First-principles data

When molybdenum iron gallium germanide (MoFeGa$_{2}$Ge$_{2}$) in P$\bar{4}$m2 (+1.6% [100] uniaxial strain, lateral dimensions fixed) is calculated with LDA, the mean distance to the nearest neighbour is 2.500 Å, the shortest distance from Fe to its first shell of neighbours is 2.540 Å and the longest distance from Fe to its first shell of neighbours is 2.832 Å.
When ZrNbMn in Imma (+0.8% uniaxial strain along [001]) is calculated with GGA-PBE, the magnetic moment is 0.08 μB/atom.
We ran SevenNet-l3i5 (machine-learned potential) on ordered WGe$_{0.5}$Si$_{1.5}$ in Pm (ε_[001] = +3%, uniaxial) and found that its volume is 14.3 Å³/atom.
When Cu6ZnBi in Pmm2 (-1% biaxial strain in the (010) plane) is calculated with GGA-PBE, the density of states within about 0.2 eV of the Fermi level is 0.303 states/eV per atom, the energy relative to the unstrained cell is 0.584 meV/atom and the mean in-plane stress, positive in tension is -0.611 GPa.